First-principles data

KNaTe (space group Pnma), at 300 K by r2SCAN+rVV10 -> 50% quantile of the κL-weighted phonon frequency distribution 33 1/cm, 90% quantile of the κL-weighted phonon frequency distribution 70 1/cm
Sr2MnN3 (space group P-1) by r2SCAN and HSE06 -> maximum polar-mode LO frequency ωLO 852 1/cm
AgGaSnSe4 (space group I-4) by r2SCAN -> powder SHG coefficient 48.3 pm/V, maximum second-order NLO coefficient d for co-polarized fundamental and SH waves 66.0 pm/V, Miller's delta 0.163 pm/V
CuRhS₄Sn (space group No. 74) by HSE06+SOC -> carrier concentration n = p in the undoped material at 900 K 1e+16 per cm³